Formula	Symmetry	Theory	E_f [eV/atom]
Ni6CoMn	No. 123	PET-OMat-S (machine-learned potential)	-0.05